1. Nb₃Ru₄Ag [I4/mmm]: HSE06 hybrid DFT theoretical band gap 0.0 eV
2. Hf₂ZrSnO₈ [P-42m]: PBEsol+SOC theoretical smallest direct gap 3.988 eV
3. Zr₂Si [P6₃/mmc]: r2SCAN+D3(BJ) density of states within about 0.2 eV of the Fermi level 0.307 states/eV per atom, energy relative to the I4/mcm structure 192.6 meV/atom
4. UAs₂ [P4/nmm]: DFT (PBEsol) bulk modulus 114 GPa [experiment: bulk modulus 101 GPa]
5. V₅CuOs₄ [P4/mmm]: PET-OMat-S (machine-learned potential) lowest optical phonon at the zone centre (negative if imaginary) 59.42 cm⁻¹
6. CaAgAl₄Ge₂ [R-3m]: DFT (PBEsol) formation energy -0.3 eV/atom
7. ordered SrSn₀.₅Ge₀.₅P₂ [I-4]: GW (G0W0 from HSE06) theoretical band gap 1.9 eV
8. CoRh₆Ag [P4/mmm]: PET-OMat-S (machine-learned potential) (remark: not the ground state) elastic Debye temperature 387.2 K
9. RhC₆N₆H₃ [P-31m], -2.4% biaxial strain in the (0001) plane: DFT (PBEsol) energy relative to the unstrained cell 1.024 meV/atom, mean in-plane stress, positive in tension -0.404 GPa
10. Ti4NbW3Cu4 [P-1], at 10 GPa: DFT (PBEsol) density of states within about 0.4 eV of the Fermi level 0.631 states/eV per atom
11. Sc2In3AlN6 [P3m1]: PET-MAD-S 1.6 (machine-learned potential) formation energy -0.9 eV/atom
12. Pb₂SnO₄ [I4/mmm], at 3 GPa: DFT (PBEsol) (remark: doubtful: two programs disagree under PBEsol) onset of strong absorption (10 per μm) 2.443 eV